Formula	Space group	System	Functional	Mean lattice thermal conductivity with one isotope of each element at 300 K by the Boltzmann equation in r2SCAN [W/(m K)]	Share of the heat-carrying phonons' scattering that is by four-phonon collisions at 300 K by the Boltzmann equation in r2SCAN [%]	Free path beyond which half of the heat is carried at 300 K by the Boltzmann equation in r2SCAN [nm]
Os₂GeSi₂	No. 60	temperature: 300	r²SCAN	6.04	7.0	79.2